Calculated properties

compound; symmetry; method; remark; enthalpy of mixing ΔH_mix from the Pban end members HfZrO4 and HfTiO4 [meV atom⁻¹]
tetragonal Hf2ZrTiO8; P-42m; RPBE; doubtful: it includes the strain energy of another functional's geometry; -9.093